DFT-r2SCAN predicts that ordered Ba₀.₅Ca₀.₅CdAg (space group P-3m1) has an average DOS within approximately ±0.2 eV of the Fermi level of 0.607 states/eV per atom, a Drude plasma energy ħω_p averaged over directions of 4.417 eV, a ħω_p,ab of 5.029 eV, a bulk resistivity × MFP, directional mean of 16.18 10⁻¹⁶ Ω m², a bulk resistivity × MFP, basal plane of 13.09 10⁻¹⁶ Ω m² and a (ρλ)_c of 30.59 10⁻¹⁶ Ω m². WC gives Ag₂Cu (space group P4/mmm) an average DOS within approximately ±0.2 eV of the Fermi level of 0.293 states/eV per atom. DFT-r2SCAN gives YSi₂ (space group P6/mmm) (-0.8% uniaxial strain along [0001]) an average DOS within approximately ±0.2 eV of the Fermi level of 0.554 states/eV per atom, an average Fermi velocity of 7.376 10⁵ m/s, a strain energy of 0.507 meV atom⁻¹ and a uniaxial stress (tension positive) of -0.985 GPa. DFT-PBEsol gives SrCu2 (space group P6/mmm) (on the lattice of SrZn2) an average DOS within approximately ±0.2 eV of the Fermi level of 0.386 states/eV per atom, an average Fermi velocity of 7.036 10⁵ m/s, a Drude plasma energy ħω_p averaged over directions of 5.004 eV, a ħω_p,ab of 5.396 eV, a Drude plasma frequency for light polarized along c of 4.109 eV and a bulk resistivity × MFP, directional mean of 15.45 10⁻¹⁶ Ω m².